Simulation summary

Compound	System	Method	Remark	Result
V_O with added S near the a-Al2O3/a-InGaZnO4 interface	depth in a-Al2O3 = 0.4 Å, relative to interface 2	HSE	one site in one model; includes a wider rearrangement of the stack; an unsure charge correction; a lower structure may be missing; not checked against measurements	passivation reaction energy (negative if exothermic) exchanging atoms with orthorhombic S8 (Fermi level at mid-gap of amorphous InGaZnO4) 0.21 eV; passivation reaction energy ΔE (reactant H2S, product H2, negative if exothermic), EF at amorphous InGaZnO4 midgap 0.64 eV
defect complex of an oxygen vacancy and an added sulfur atom near the a-SiO2/a-InGaZnO4 heterointerface (model 2)	depth in a-InGaZnO4 = 1.3 Å, relative to interface 2	HSE	one site in one model; a lower structure may be missing; includes a wider rearrangement of the stack; an unsure charge correction; its depth differs with its charge; not checked against measurements	passivation reaction energy (negative if exothermic) exchanging atoms with orthorhombic S8 (Fermi level at mid-gap of amorphous InGaZnO4) -0.84 eV; passivation reaction energy ΔE (reactant H2S, product H2, negative if exothermic), EF at amorphous InGaZnO4 midgap -0.41 eV
Si dangling bond (backed by three N) with added S near the interface of SiO2 on Si3N4	depth in a-Si3N4 = 2.0 Å, relative to interface 1	r²SCAN	one site in one model; the site was built around H, so may be tight; a lower structure may be missing; not checked against measurements	passivation reaction energy (negative if exothermic) exchanging atoms with orthorhombic S8 (Fermi level at mid-gap of amorphous Si3N4) -1.89 eV; passivation reaction energy ΔE (reactant H2S, product H2, negative if exothermic), EF at amorphous Si3N4 midgap -1.61 eV
trivalent Si (bonded to one Ge, one O and one Si) with added S near the interface of the HfO2/SiO2 gate dielectric with strained Si0.75Ge0.25(001) lattice-matched to Si	0.6 Å inside Si0.75Ge0.25 from interface 1, the top Si0.75Ge0.25 (001) surface capped by SiO2	r²SCAN	one site in one model; the site was built around H, so may be tight; a lower structure may be missing; not checked against measurements	passivation reaction energy (negative if exothermic) exchanging atoms with orthorhombic S8 (Fermi level at mid-gap of Si0.75Ge0.25) -1.02 eV; passivation reaction energy (negative if exothermic) from H2S, releasing H2 (Fermi level at mid-gap of Si0.75Ge0.25) -0.74 eV
V_O with added S near the a-HfO2/a-InGaZn4O7 interface	depth in a-HfO2 = 0.2 Å, relative to interface 1	r²SCAN	one site in one model; the defect moves or rebonds away from this site; a lower structure may be missing; includes a wider rearrangement of the stack; not checked against measurements	passivation reaction energy (negative if exothermic) exchanging atoms with orthorhombic S8 (Fermi level at mid-gap of amorphous InGaZn4O7) 0.22 eV; passivation reaction energy ΔE (reactant H2S, product H2, negative if exothermic), EF at amorphous InGaZn4O7 midgap 0.50 eV